PBEsol+U+V run on hematite (iron(III) oxide), element: Fe finished: mean U by linear response = 6.23 eV, mean V to the ligands by linear response = 1.09 eV, d share of the valence-band top by PBEsol+U+V = 17 %